Within HSE06 + Boltzmann transport with a constant mean free path, BaPd2P4 (I4/mmm) (r2SCAN structure) (remark: the same calculation in r2SCAN missed its lab check) is found to have an initial slope dρ_H/dB of the ordinary Hall resistivity for B ∥ a at 295 K (negative if electron-like) of 14.7 ×10⁻¹⁰ m³/C, a low-field ordinary Hall coeff. (295 K, B ∥ c, n-type negative) of 34.5 ×10⁻¹⁰ m³/C and a directional mean of the ordinary Hall coefficient for ωcτ ≪ 1 at 295 K (RH < 0 for electrons) of 21.3 ×10⁻¹⁰ m³/C.

Within transition-state theory on ωB97M-V//r²SCAN+rVV10, the ligand transfer F* + Al(CH3)3 → CH3* + AlF(CH3)2, which hands CH3 to a top Al atom (originally bonded to 6 F) on α-AlF3(01-12) at its sixfold site (1.92 nm² cell) (remark: r2SCAN+rVV10 missed its lab check on barriers; a higher saddle may lie on the way; a lower path may exist; much of the barrier may be the way back from a partly reacted state; the products lie above the transition state; the saddle may be that of another motion) is found to have a log10 of the rate per empty site in s⁻¹ for gas-phase reactant at 1 Torr crossing the barrier at 350 °C of 0.6, a log10 of the rate constant (s⁻¹) from the adsorbed state at 150 °C of -5.1, a log10 of the rate constant (s⁻¹) from the adsorbed state at 250 °C of -1.5 and a log10 of the rate constant (s⁻¹) from the adsorbed state at 350 °C of 1.0.